Simulation summary

TiCr2Mn3 (P4/mmm) / r2SCAN meta-GGA / states at the Fermi level per eV per atom of its element (Ti 3d) 0.87 / states at the Fermi level per eV per atom of its element (Cr 3d) 0.58 / states at the Fermi level per eV per atom of its element (Mn 3d) 0.38
sodium calcium rhodium germanide NaCaRh4Ge4 (P4/mmm) / r2SCAN meta-GGA / states at the Fermi level per eV per atom of its element (Ca 3d) 0.24 / states at the Fermi level per eV per atom of its element (Rh 4d) 0.32 / states at the Fermi level per eV per atom of its element (Ge 4s) 0.049 / states at the Fermi level per eV per atom of its element (Ge 4p) 0.27
Ir4La2AsP3 (P-4m2) / r2SCAN meta-GGA / states at the Fermi level per eV per atom of its element (La 5d) 0.42 / states at the Fermi level per eV per atom of its element (La 4f) 0.11 / states at the Fermi level per eV per atom of its element (Ir 5d) 0.39 / states at the Fermi level per eV per atom of its element (As 4s) 0.044 / states at the Fermi level per eV per atom of its element (As 4p) 0.20 / states at the Fermi level per eV per atom of its element (P 3p) 0.27
RhAu3Zn6 intermetallic (P21/m) / r2SCAN meta-GGA / states at the Fermi level per eV per atom of its element (Rh 4d) 0.44 / states at the Fermi level per eV per atom of its element (Au 5d) 0.056 / states at the Fermi level per eV per atom of its element (Zn 3d) 0.006
C18H16IS8 (P-1) / r2SCAN+rVV10 / states at the Fermi level per eV per atom of its element (C 2p) 0.096 / states at the Fermi level per eV per atom of its element (H 1s) 0.004 / states at the Fermi level per eV per atom of its element (S 3p) 0.37 / states at the Fermi level per eV per atom of its element (I 5p) 0.009
Hf5Pd9P7 (Amm2) / r2SCAN meta-GGA / states at the Fermi level per eV per atom of its element (Hf 5d) 0.41 / states at the Fermi level per eV per atom of its element (Pd 4d) 0.21 / states at the Fermi level per eV per atom of its element (P 3p) 0.14
DyAsS (Pnma) / r2SCAN meta-GGA / states at the Fermi level per eV per atom of its element (Dy 5d) 0.002 / states at the Fermi level per eV per atom of its element (As 4s) 0.002 / states at the Fermi level per eV per atom of its element (As 4p) 0.012 / states at the Fermi level per eV per atom of its element (S 3p) 0.001
ThRhAl intermetallic (P-62m) / r2SCAN meta-GGA / states at the Fermi level per eV per atom of its element (Th 6d) 0.60 / states at the Fermi level per eV per atom of its element (Th 5f) 0.23 / states at the Fermi level per eV per atom of its element (Rh 4d) 0.26 / states at the Fermi level per eV per atom of its element (Al 3p) 0.40
Y2IrAg intermetallic (P4/mmm) / r2SCAN meta-GGA / states at the Fermi level per eV per atom of its element (Y 4d) 0.59 / states at the Fermi level per eV per atom of its element (Ir 5d) 0.54 / states at the Fermi level per eV per atom of its element (Ag 4d) 0.057
vanadium nickel antimonide V6NiSb (Pm-3) / r2SCAN meta-GGA / states at the Fermi level per eV per atom of its element (V 3d) 0.88 / states at the Fermi level per eV per atom of its element (Ni 3d) 0.42 / states at the Fermi level per eV per atom of its element (Sb 5s) 0.018 / states at the Fermi level per eV per atom of its element (Sb 5p) 0.14
manganese(II) phosphide (C2/m) / r2SCAN meta-GGA / states at the Fermi level per eV per atom of its element (Mn 3d) 0.58 / states at the Fermi level per eV per atom of its element (P 3p) 0.15
La2Mg3Sn4 (Cmce) / r2SCAN meta-GGA / states at the Fermi level per eV per atom of its element (La 5d) 0.44 / states at the Fermi level per eV per atom of its element (La 4f) 0.12 / states at the Fermi level per eV per atom of its element (Sn 5s) 0.040 / states at the Fermi level per eV per atom of its element (Sn 5p) 0.54
TiNiIrZn intermetallic (F-43m) / r2SCAN meta-GGA / states at the Fermi level per eV per atom of its element (Ti 3d) 0.78 / states at the Fermi level per eV per atom of its element (Ni 3d) 0.92 / states at the Fermi level per eV per atom of its element (Ir 5d) 0.45 / states at the Fermi level per eV per atom of its element (Zn 3d) 0.013
LaNi5Sn intermetallic (P63/mmc) / r2SCAN meta-GGA / states at the Fermi level per eV per atom of its element (La 5d) 0.28 / states at the Fermi level per eV per atom of its element (La 4f) 0.075 / states at the Fermi level per eV per atom of its element (Ni 3d) 0.68 / states at the Fermi level per eV per atom of its element (Sn 5s) 0.053 / states at the Fermi level per eV per atom of its element (Sn 5p) 0.42
magnesium silver arsenide MgAgAs (F-43m) / r2SCAN meta-GGA / states at the Fermi level per eV per atom of its element (Ag 4d) 0.001 / states at the Fermi level per eV per atom of its element (As 4s) 0.00 / states at the Fermi level per eV per atom of its element (As 4p) 0.004
Y5Pd2Te2 (Cmce) / r2SCAN+rVV10 / states at the Fermi level per eV per atom of its element (Y 4d) 1.15 / states at the Fermi level per eV per atom of its element (Pd 4d) 0.13 / states at the Fermi level per eV per atom of its element (Te 5s) 0.018 / states at the Fermi level per eV per atom of its element (Te 5p) 0.091
CaAl3 intermetallic (R-3m) / r2SCAN meta-GGA / states at the Fermi level per eV per atom of its element (Ca 3d) 0.35 / states at the Fermi level per eV per atom of its element (Al 3p) 0.29
Sr2NiPt4Ga3 intermetallic (P-4m2) / r2SCAN meta-GGA / states at the Fermi level per eV per atom of its element (Sr 4d) 0.34 / states at the Fermi level per eV per atom of its element (Ni 3d) 1.22 / states at the Fermi level per eV per atom of its element (Pt 5d) 0.23 / states at the Fermi level per eV per atom of its element (Ga 4s) 0.073 / states at the Fermi level per eV per atom of its element (Ga 4p) 0.39
PdAgAu intermetallic (C2) / r2SCAN meta-GGA / states at the Fermi level per eV per atom of its element (Pd 4d) 0.37 / states at the Fermi level per eV per atom of its element (Ag 4d) 0.038 / states at the Fermi level per eV per atom of its element (Au 5d) 0.083
Ca4AlSn3 (Pmm2) / r2SCAN meta-GGA / states at the Fermi level per eV per atom of its element (Ca 3d) 0.23 / states at the Fermi level per eV per atom of its element (Al 3p) 0.36 / states at the Fermi level per eV per atom of its element (Sn 5s) 0.012 / states at the Fermi level per eV per atom of its element (Sn 5p) 0.17
IrPtGe6S2 (P-1) / r2SCAN meta-GGA / states at the Fermi level per eV per atom of its element (Ir 5d) 0.20 / states at the Fermi level per eV per atom of its element (Pt 5d) 0.084 / states at the Fermi level per eV per atom of its element (Ge 4s) 0.030 / states at the Fermi level per eV per atom of its element (Ge 4p) 0.34 / states at the Fermi level per eV per atom of its element (S 3p) 0.21
strontium calcium iron oxide Sr4CaFe5O15 (P4/m) / r2SCAN+U / states at the Fermi level per eV per atom of its element (Sr 4d) 0.002 / states at the Fermi level per eV per atom of its element (Ca 3d) 0.001 / states at the Fermi level per eV per atom of its element (Fe 3d) 0.10 / states at the Fermi level per eV per atom of its element (O 2p) 0.12
Sr8RhAgAu2 (P2/m) / r2SCAN meta-GGA / states at the Fermi level per eV per atom of its element (Sr 4d) 0.52 / states at the Fermi level per eV per atom of its element (Rh 4d) 0.14 / states at the Fermi level per eV per atom of its element (Ag 4d) 0.011 / states at the Fermi level per eV per atom of its element (Au 5d) 0.020
Na2CaUTe4 (P2/m) / r2SCAN+rVV10 / states at the Fermi level per eV per atom of its element (Ca 3d) 0.065 / states at the Fermi level per eV per atom of its element (U 6d) 0.057 / states at the Fermi level per eV per atom of its element (U 5f) 1.55 / states at the Fermi level per eV per atom of its element (Te 5s) 0.004 / states at the Fermi level per eV per atom of its element (Te 5p) 0.11
Au3In2Sn intermetallic (P21/m) / r2SCAN meta-GGA / states at the Fermi level per eV per atom of its element (Au 5d) 0.075 / states at the Fermi level per eV per atom of its element (In 5s) 0.13 / states at the Fermi level per eV per atom of its element (In 5p) 0.36 / states at the Fermi level per eV per atom of its element (Sn 5s) 0.081 / states at the Fermi level per eV per atom of its element (Sn 5p) 0.50
B2 ZrCo (Pm-3m) / r2SCAN meta-GGA / states at the Fermi level per eV per atom of its element (Zr 4d) 0.65 / states at the Fermi level per eV per atom of its element (Co 3d) 0.19
CaRh2In3 intermetallic (Cmcm) / r2SCAN meta-GGA / states at the Fermi level per eV per atom of its element (Ca 3d) 0.42 / states at the Fermi level per eV per atom of its element (Rh 4d) 0.49 / states at the Fermi level per eV per atom of its element (In 5s) 0.048 / states at the Fermi level per eV per atom of its element (In 5p) 0.40
palladium silver arsenide Pd6AgAs (C2/m) / r2SCAN meta-GGA / states at the Fermi level per eV per atom of its element (Pd 4d) 0.48 / states at the Fermi level per eV per atom of its element (Ag 4d) 0.074 / states at the Fermi level per eV per atom of its element (As 4s) 0.11 / states at the Fermi level per eV per atom of its element (As 4p) 0.39
yttrium platinum germanide Y2Pt6Ge (C2/m) / r2SCAN meta-GGA / states at the Fermi level per eV per atom of its element (Y 4d) 0.27 / states at the Fermi level per eV per atom of its element (Pt 5d) 0.25 / states at the Fermi level per eV per atom of its element (Ge 4s) 0.072 / states at the Fermi level per eV per atom of its element (Ge 4p) 0.26
titanium iridium carbide Ti4IrC2 (Cmcm) / r2SCAN meta-GGA / states at the Fermi level per eV per atom of its element (Ti 3d) 0.47 / states at the Fermi level per eV per atom of its element (Ir 5d) 0.14 / states at the Fermi level per eV per atom of its element (C 2p) 0.059
Ce2PdIn8 intermetallic (P4/mmm) / r2SCAN meta-GGA / states at the Fermi level per eV per atom of its element (Ce 5d) 0.46 / states at the Fermi level per eV per atom of its element (Ce 4f) 0.89 / states at the Fermi level per eV per atom of its element (Pd 4d) 0.16 / states at the Fermi level per eV per atom of its element (In 5s) 0.066 / states at the Fermi level per eV per atom of its element (In 5p) 0.24
Mg3Ni2Ir3B (P-62m) / r2SCAN meta-GGA / states at the Fermi level per eV per atom of its element (Ni 3d) 1.01 / states at the Fermi level per eV per atom of its element (Ir 5d) 0.63 / states at the Fermi level per eV per atom of its element (B 2p) 0.17